Crystal  System  Method  Remark  Result
Ag at the (310)[001] Σ5 STGB of bcc Mo  solute concentration per unit boundary area: 1.27 nm⁻²  r2SCAN meta-GGA  this method missed its lab check  segregation energy from its most stable site in bulk Mo (negative if bound) (most stable site) -0.73 eV
C diffusion along the coincidence interface of Mo(110) with Ru(0001)  matched at 15:16 surface cells, rotated by 24.7°, Ru strained by 3% and 0.9%  RPBE  the same calculation in r2SCAN missed its lab check; an idealized interface  segregation energy from its most stable site in bulk Mo (negative if bound) -1.07 eV